First-principles data

Q: What does rev-vdW-DF2//r2SCAN+rVV10 give for the reaction acetone → acetone* (bound by its C and its O) on a-HfO₂ with a surface OH coverage of 6.7 per nm² (1.19 nm² supercell) (remark: not checked against measurements; one patch of a glass that a learned potential made)?
A: The reaction energy (from the separated reactants to the adsorbed products) is -0.40 eV.

Q: What does optB88-vdW//r2SCAN+rVV10 give for the reaction Mo(CO)3(cht·H)* + H2 → Mo(CO)2(cht·H)(H2)* + CO on methylated amorphous SiO2 (a model of SiOCH), with 2.8 Si-CH3 and 1.4 OH per nm², carrying the product of O-H* + Mo(cht)(CO)3 → O-Mo(CO)3(cht·H)* (1.45 nm² supercell) (remark: not checked against measurements; one patch of a glass that a learned potential made; the precursor's own reaction is doubtful; the slab may have a lower form)?
A: The reaction energy (from the separated reactants to the adsorbed products) is 0.76 eV, the reaction energy (from the separated reactants to the separated products) is 1.07 eV and the desorption energy of the gaseous product is 0.30 eV.

Q: What does r2SCAN+rVV10 give for the reaction Ru(tmm)(CO)3 → Ru(tmm)(CO)2* + CO* (Ru(tmm)(CO)3 = tricarbonyl(trimethylenemethane)ruthenium) at a full inhibitor layer of (dimethylamino)dimethyl(octyl)silane (bound by SiMe2(nOct)(NMe2) → SiC12H28N* + ½ H2; 1.1 per nm²) on clean TiN (100) facet (1.78 nm² supercell) (remark: not checked against measurements; other bonds change too)?
A: The reaction energy (from the separated reactants to the adsorbed products) is -0.63 eV.

Task: estimate the optB88-vdW//r2SCAN+rVV10 result for the reaction Zr(NMe2)4 → Zr(NMe2)3* + NMe2* (Zr(NMe2)4 = tetrakis(dimethylamido)zirconium) at a full inhibitor layer of aniline (bound by aniline → C6H6N* + ½ H2; 2.7 per nm²) on clean W(110) (1.48 nm² supercell) (remark: not checked against measurements).
Answer: reaction energy (from the separated reactants to the adsorbed products) -0.44 eV